Task: estimate the ωB97M-V/SMD//B3LYP-D4 result for H3O⁺-assisted scission of the Hf–O bond of Hf(OH)3–OAl(OH)2(H2O), a cluster model of doped or mixed HfO2, by HF in aqueous solution (1 M pre-complexed etchant, +3 explicit H2O, new metal-ligand bond forms first) (remark: this method missed its lab check; the metal has fewer neighbors than in many solids, so may react far more easily than its film; the metal may hold too few waters; ωB97M-V's barriers on metals are below measured ones; forms with a further bridge, which can be much lower, were left out).
Answer: gas-phase electronic component of the free-energy barrier at 25 °C -27.0 kJ mol⁻¹, implicit-solvent correction to the activation free energy at 25 °C 56.1 kJ mol⁻¹, vibrational zero-point term in the activation Gibbs energy at T = 25 °C 11.2 kJ mol⁻¹, thermal contribution to the activation enthalpy (excluding zero-point energy) at 25 °C -5.4 kJ mol⁻¹ and ΔG‡ − ΔH‡ at 25 °C (entropic term, −TΔS‡) 11.2 kJ mol⁻¹

Q: What does DFT (PBEsol) give for the band of the Hf-O stretch of OH bonded to Hf and Ti (mixed with the Hf-O stretch of O bonded to Hf and Ti; skeletal bend at Ti bonded to three Cl and two O; one mode per cell) at the reacting site after the step Hf-O-H* + TiCl4 → Hf-O-TiCl3* + HCl (earlier: HfCl4 binds at O-H and loses Cl as HCl, then H2O replaces the grafted group's Cl with OH, releasing HCl (three times)) on OH-terminated α-cristobalite SiO2(101) with 4.9 single Si-OH groups per nm² (1.6 nm² per periodic cell) (remark: not checked against measurements; the product may have lower forms; rough, from few k-points)?
A: The IIR per cell (in-plane, x + y) is 99 km/mol.

Task: estimate the DFT (PBEsol) result for random substitution of cobalt by iridium in CoSi2 (Fm-3m, no. 225) (Co-site fraction 36%, overall site fraction 12.1/100) (remark: a cell changed shape, which a film might not allow).
Answer: RMS atomic displacement from lattice sites 0.18 Å and ε₁,max over all cells, relative to the perfect crystal at equal volume, ±2 points 3.3 %

Q: What does r²SCAN+rVV10 give for the etch step (*Si)(*SiH)2SiI + I2(g) → (*SiH)2SiI2 + *SiI (I2 breaking the Si-Si back bond) on Si(110) surface with each topmost Si atom bonded to one H atom (A_cell = 1.25 nm²) (remark: a ligand bridges two atoms, which the equation doesn't show; other bonds change too)?
A: The zero-point energy difference, product minus isolated reactants is 0.01 eV.

Task: estimate the result of a mean-field microkinetic model on rev-vdW-DF2 (worse than guessing on published processes) for Mo thermal ALD on Mo(111) (precursor: Mo(C5H5)2H2, reactant: N2H4) (doses: 10 Pa for 2 s then 100 Pa for 10 s, with 5 s purges) (remark: this model missed its lab check; the precursor already loosens a ligand as it lands; the model has no sink for the precursor's carbon, so any that stays limits growth; saturation is unsure, as dense layers rebuild the surface; no growth of Mo, with solid MoC favoured; that may be false, as this functional puts deposition too far uphill).
Answer: net Mo deposition per ALD cycle at 300 °C 0.00 atoms/nm² and net Mo deposition per ALD cycle at 400 °C 0.00 atoms/nm²

Task: estimate the r²SCAN ΔSCF on r²SCAN+rVV10 geometries result for a C atom (in C6H18HfN3; bonded to 3 H and N; one of 6 alike) of the adsorbed product of the step Ge-H* + Hf(NMe2)4 → Ge-Hf(NMe2)3* + HNMe2 on dimerized Ge(100) (2×1) with a monolayer of H, one on each dimer atom (at a coverage of 0.78/nm²) (remark: not checked against measurements; the product may have lower forms).
Answer: C 1s CLS referenced to C bonded to 3 H and N in free Hf(NMe2)4, average of 8 like atoms -0.01 eV, initial-state C 1s binding energy shift vs. C bonded to 3 H and N in gas-phase Hf(NMe2)4, mean of 8 such atoms 0.97 eV and final-state relaxation contribution to the C 1s BE shift with respect to C bonded to 3 H and N in the gas-phase tetrakis(dimethylamido)hafnium molecule, averaged over 8 such atoms -0.98 eV

Q: What does HSE06 hybrid DFT give for a •N≡Ga3 dangling bond with an added F, near the interface of Si3N4 on polar-face GaN (d = 1.1 Å into GaN, interface 2: N-polar GaN(000-1)/Si3N4) (remark: one site in one model; the site was built around H, so may be tight; a lower structure may be missing; the passivant doesn't stay bonded at the defect; the defect moves or rebonds away from this site; not checked against measurements)?
A: The energy released on binding a free F atom, with the defect in charge state -1 both before and after is 2.12 eV and the fluorine binding energy referenced to the isolated atom in the n-type limit (Fermi energy at the CBM of GaN, positive if favorable) is 3.38 eV.

Task: estimate the DFT (PBEsol) result for Ag transport along the Σ5 (001) twist grain boundary in fcc Cu (remark: the same calculation in r2SCAN missed its lab check).
Answer: activation energy for migration of the Ag–vacancy pair on Cu sites along [310] 0.48 eV, activation energy for migration of the Ag–vacancy pair on Cu sites along [-130] 0.61 eV, barrier to silver migration by an interstitial or interstitialcy mechanism along [310] 0.86 eV and barrier to silver migration by an interstitial or interstitialcy mechanism along [-130] 0.84 eV